First-principles data

| formula | space group | system | method | V/N [A^3/atom] |
|---|---|---|---|---|
| SrCuOSe | Cmcm | - | DFT (PBEsol) | 19.7 |
| Co2SiGe | P4/mmm | -1% uniaxial strain along [110] | PET-OMat-S (machine-learned potential) | 11.6 |
| CdSnSb2 | P3m1 | uniaxially strained by +3% along [0001] | PBE+rVV10L | 36.2 |
| ordered Ba0.5Sr0.5RuO3 | Fm-3m | - | DFT (PBEsol) | 12.3 |